DFT results

Compound	Space group	System	Theory	Remark	Result
manganese cobalt oxide (Mn2CoO6)	No. 162	-	HSE06+D3(BJ)	doubtful	largest on-site spin moment 2.998 Bohr magnetons
HfCoAl2	Cmcm	(001) surface, 13.2 Å film	HISS	-	DOS near E_F (about ±0.2 eV) 0.194 states/eV per atom
sodium indium sulfide (Na5InS4)	No. 11	-	r²SCAN	-	volume per atom 23.2 A^3/atom
Si5GeSn4	No. 5	gallium incorporated on the silicon sublattice (site 5 of 5), site fraction 1/15	r²SCAN	-	unit-cell parameter a 5.915 Å; b 29.85 Å; lattice parameter c 4.189 Å; average distance from the dopant site to its 4 nearest neighbors 2.546 Å; per-atom volume change ΔV/V_0 0.361 %
(0 1 0)-oriented Cd3SeTe2 surface	No. 9	13.5-Å-thick slab	r²SCAN	-	ionization energy 5.62 eV
sodium indium chloride (Na3InCl6)	No. 148	tellurium incorporated on the chlorine sublattice, site fraction 1/18	PET-OMat-S+D3(BJ) (machine-learned potential)	-	substitution energy 3.49 eV
zirconium tantalum niobium nitride (ZrTa2NbN4)	No. 99	(1 1 0) surface, 4.4-Å-thick slab	GGA-PBEsol	-	WF 3.23 eV
titanium indium oxide (Ti3InO)	No. 63	-	SCAN+rVV10	-	calculated band gap 0.00 eV
Ga3In4PAs6	No. 1	neutral gallium vacancy (site 3 of 3), relative to the pure elements, supercell of 28 atoms	r²SCAN	-	defect formation energy 3.77 eV
Ag2Pd4Al	P1	-	HSE	-	DOS near E_F (about ±0.4 eV) 0.267 states/eV per atom
FrK2NbO4	I-42m	(100) surface, 9.7 Å film	HSE	-	ionization energy 6.26 eV
zinc iridium fluoride (ZnIrF6)	No. 148	neutral copper interstitial defect, relative to the pure elements, supercell of 32 atoms	r²SCAN	doubtful	defect formation energy 0.37 eV